DFT results

Si2N2O in Cmc21, F on O's site next to F on O's site, charge 0, atom: Si with 1 F at 1.75 Å, 3 N at 1.78 to 1.99 Å and 1 Si at 2.45 Å, 1.2 Å from the defect by HSE06 ΔSCF on r²SCAN geometries (remark: such values missed their lab check; the frozen core may make Si's shifts 10 to 20% too large) => core-level Si 2p binding-energy shift (relative to the perfect crystal) -0.48 eV
one Pt dopant at a first-layer Cu lattice site of the Cu(110) slab by RPBE on rescaled rev-vdW-DF2 geometries (remark: the same calculation in rev-vdW-DF2 missed its lab check on pure metals) => substitution energy (Pt taken from solid Pt, Cu returned to solid Cu) -0.33 eV, segregation energy (from the like site 3.7 Å deep, negative if this site is favored) 0.30 eV